DFT (PBEsol) gives Ti4NbN5 (space group C2/m) an atomic volume of 9.6 A^3/atom.
DFT (PBE) gives Cr5Te8 (space group P-3m1) (+1% biaxial strain in the (0001) plane) an atomic volume of 25.8 A^3/atom.
DFT (PBE) gives In2AlAs3 (space group P3m1) (on the lattice of In2AlSb3) (remark: without LO-TO splitting) a highest phonon wavenumber at q = 0 (without LO–TO splitting) of 277 cm^-1.
DFT (r2SCAN) predicts that LuCu4Al8 (space group I4/mmm) (+1% biaxial strain in the (001) plane) has an average DOS within approximately ±0.4 eV of the Fermi level of 0.246 states/eV per atom, an E_strain of 2.107 meV per atom and an average in-plane stress (tensile positive) of 2.480 GPa.